First-principles data

With WC, we obtain for hexagonal ZrPdSn intermetallic in P63mc a density of states N(E) averaged over approximately EF ± 0.2 eV of 0.279 states/eV per atom. Calculations on cubic Pd3In intermetallic in Pm-3m with optB88-vdW yield a density of states N(E) averaged over approximately EF ± 0.2 eV of 0.846 states/eV per atom and a mean magnitude of the group velocity on the Fermi surface of 3.382 10⁵ m/s. With HSE06, we obtain for trigonal copper zinc antimonide (Cu3Zn2Sb) in P-3m1 a density of states N(E) averaged over approximately EF ± 0.2 eV of 0.241 states/eV per atom, an elastic constant C11 of 144.7 GPa, an elastic constant C12 of 71.75 GPa, an elastic constant C13 of 63.97 GPa, an elastic constant C33 of 110.2 GPa and an elastic constant C44 of -4.56 GPa. With PBEsol, we obtain for β-nickel monoaluminide ([001], [110] shear strain component = +4.5%) a density of states N(E) averaged over approximately EF ± 0.2 eV of 0.414 states/eV per atom, a mean magnitude of the group velocity on the Fermi surface of 7.026 10⁵ m/s, an energy difference ΔE with respect to the unstrained lattice of 10.03 meV/atom and a stress in shear of 6.007 GPa. Calculations on ZrGaSe in P4/nmm with SCAN+rVV10 yield a density of states N(E) averaged over approximately EF ± 0.2 eV of 0.483 states/eV per atom. With LDA, we obtain for trigonal LaY2NC2 in P-3m1 (ε_biax = +2% in the (0001) plane, all other strains zero) a density of states N(E) averaged over approximately EF ± 0.2 eV of 1.123 states/eV per atom, an energy difference ΔE with respect to the unstrained lattice of 11.14 meV/atom and a mean biaxial stress (tension positive) of 5.559 GPa. With LDA, we obtain for tetragonal Mg4RhCu intermetallic in I422 a density of states N(E) averaged over approximately EF ± 0.2 eV of 0.240 states/eV per atom. With HISS, we obtain for hexagonal WMo3Ru4 intermetallic in P-6m2 a density of states N(E) averaged over approximately EF ± 0.2 eV of 0.597 states/eV per atom. With vdW-DF3-opt2, we obtain for HgNi in Pm-3m a density of states N(E) averaged over approximately EF ± 0.2 eV of 0.603 states/eV per atom and a mean magnitude of the group velocity on the Fermi surface of 5.571 10⁵ m/s. Calculations on NbRu2In in Fm-3m (on the lattice of HfRu2In) with TM yield a density of states N(E) averaged over approximately EF ± 0.2 eV of 0.087 states/eV per atom. With rev-vdW-DF2, we obtain for CuAl7 in Fm-3m (on the lattice of AgAl7) (remark: doubtful) a density of states N(E) averaged over approximately EF ± 0.2 eV of 0.311 states/eV per atom. With r2SCAN+SOC, we obtain for tetragonal Ca2AuMg intermetallic in P4/mmm (in the unit cell of Ca2AuAg) a density of states N(E) averaged over approximately EF ± 0.2 eV of 0.633 states/eV per atom and a mean magnitude of the group velocity on the Fermi surface of 5.028 10⁵ m/s. Calculations on cubic IrNiCuAl intermetallic in F-43m with WC yield a density of states N(E) averaged over approximately EF ± 0.2 eV of 0.474 states/eV per atom and a mean magnitude of the group velocity on the Fermi surface of 4.301 10⁵ m/s. As measured, MnAl (τ, P4/mmm) has an ordered moment of 1.94 μB (for Mn). With HSE03, we obtain for L10 manganese aluminum a density of states N(E) averaged over approximately EF ± 0.2 eV of 0.400 states/eV per atom, a spin polarization near the Fermi level of -48.27 % and a largest single-site spin moment (m_max) of 3.926 μB. Calculations on cubic VFe3 intermetallic in Pm-3m (+1% strain along the [111] axis, no transverse cell relaxation) with PBEsol (remark: doubtful) yield a density of states N(E) averaged over approximately EF ± 0.2 eV of 0.956 states/eV per atom, a mean magnitude of the group velocity on the Fermi surface of 3.631 10⁵ m/s, a spin polarization near the Fermi level of -35.51 %, a largest single-site spin moment (m_max) of 1.120 μB, an energy difference ΔE with respect to the unstrained lattice of 1.542 meV/atom and an axial stress under uniaxial loading (tensile positive) of 4.539 GPa. Calculations on cubic PtGe2 (platinum digermanide) in Fm-3m with PBEsol yield a density of states N(E) averaged over approximately EF ± 0.2 eV of 0.449 states/eV per atom, a mean magnitude of the group velocity on the Fermi surface of 7.246 10⁵ m/s, a VRH shear modulus G of 14.45 GPa, a VRH-averaged elastic modulus E of 41.81 GPa, an elastic constant C11 of 156.0 GPa and an elastic constant C12 of 118.7 GPa. With HSE06, we obtain for orthorhombic Ta3Pd intermetallic in Cmmm a density of states N(E) averaged over approximately EF ± 0.2 eV of 0.718 states/eV per atom and a mean magnitude of the group velocity on the Fermi surface of 5.330 10⁵ m/s. Calculations on tetragonal CdAu2Zn intermetallic in P4/mmm with HSE06 yield a density of states N(E) averaged over approximately EF ± 0.2 eV of 0.218 states/eV per atom and a mean magnitude of the group velocity on the Fermi surface of 14.10 10⁵ m/s. Calculations on L10 AuCu in P4/mmm (under uniaxial strain of +2% in the [100] direction) with HSE06 yield a density of states N(E) averaged over approximately EF ± 0.2 eV of 0.211 states/eV per atom, a mean magnitude of the group velocity on the Fermi surface of 12.29 10⁵ m/s and an axial stress under uniaxial loading (tensile positive) of 2.453 GPa. With LDA (VWN), we obtain for C54 titanium digermanide in Fddd a density of states N(E) averaged over approximately EF ± 0.2 eV of 0.372 states/eV per atom. Calculations on cubic MgHfPdIn intermetallic in F-43m with OFR2 yield a density of states N(E) averaged over approximately EF ± 0.2 eV of 0.406 states/eV per atom. With HSE06, we obtain for rhombohedral Sr2CuAl intermetallic in R3m a density of states N(E) averaged over approximately EF ± 0.2 eV of 0.800 states/eV per atom. Calculations on orthorhombic magnesium mercury oxide (MgHg2O3) in Immm with WC (remark: doubtful: it relaxed to a cell whose proportions differ from the given one's by over 8%) yield a density of states N(E) averaged over approximately EF ± 0.2 eV of 0.184 states/eV per atom. Calculations on tetragonal Zn2GaAl2 intermetallic in I4/mmm with vdW-DF-cx yield a density of states N(E) averaged over approximately EF ± 0.2 eV of 0.316 states/eV per atom.